With PBEsol, we obtain for trigonal TaWCo4(10-10) (space group #164) (4.0 Å thick film) a density of states within about 0.2 eV of the Fermi level of 1.280 states/eV per atom, a spin polarisation near the Fermi level of -14.78 % and a largest spin moment on one atom of 0.919 μB.
With r2SCAN+SOC, we obtain for hexagonal Au5Ag(10-10) (space group #189) (4.3 Å thick film) a density of states within about 0.2 eV of the Fermi level of 0.247 states/eV per atom.
With r2SCAN, we obtain for monoclinic AuCuNi3Sn2(010) (space group #8) (5.9 Å thick film) a density of states within about 0.2 eV of the Fermi level of 0.682 states/eV per atom.
With HSE06, we obtain for the (10-10) surface of Ta10Ge7 (space group P-31m) (13.4 Å film) a density of states within about 0.2 eV of the Fermi level of 0.460 states/eV per atom.
With PBEsol, we obtain for tetragonal ScZrGe (space group #129) a density of states within about 0.2 eV of the Fermi level of 0.783 states/eV per atom.
Calculations on monoclinic Au3GaSn(100) (space group #11) (10.9 Å thick film) with LDA yield a density of states within about 0.2 eV of the Fermi level of 0.338 states/eV per atom.
Calculations on hexagonal TaWCN(11-20) (space group #187) (4.4 Å thick film) with r2SCAN+SOC yield a density of states within about 0.2 eV of the Fermi level of 0.669 states/eV per atom.
Calculations on rhombohedral Cr3Fe(0001) (space group #166) (4.0 Å thick film) with r2SCAN (remark: doubtful) yield a density of states within about 0.2 eV of the Fermi level of 0.551 states/eV per atom, a spin polarisation near the Fermi level of -19.70 % and a largest spin moment on one atom of 3.549 μB.
With r2SCAN, we obtain for monoclinic Ta2W4Mo(010) (space group #8) (11.2 Å thick film) a density of states within about 0.2 eV of the Fermi level of 0.586 states/eV per atom.
Calculations on tetragonal TiCoNiCu(110) (space group #99) (6.3 Å thick film) with mBEEF yield a density of states within about 0.2 eV of the Fermi level of 0.549 states/eV per atom, a spin polarisation near the Fermi level of -15.51 % and a largest spin moment on one atom of 1.326 μB.
With HSE06, we obtain for a (001) film of ScZnIn2 (about 7 Å thick ({0001} on the underlying hexagonal axes), with Ga for the outermost In) a density of states within about 0.2 eV of the Fermi level of 0.476 states/eV per atom.
With r2SCAN+D3(BJ)-ATM, we obtain for monoclinic Sr2AgAl(010) (space group #11) (9.3 Å thick film) a density of states within about 0.2 eV of the Fermi level of 0.744 states/eV per atom.